Calculated properties

Within PBEsol, Pt$_{2}$CuAl$_{3}$ (space group P$\bar{3}$m1) is found to have a c$_{33}$ of 295.7 GPa, a c$_{44}$ of 44.46 GPa, a direction-averaged ω$_{p}$ of 6.116 eV, an ab-plane unscreened plasma frequency of 6.711 eV, an ω$_{p}$ ∥ c of 4.707 eV and a direction-averaged ρλ of 13.36 10⁻¹⁶ Ω m².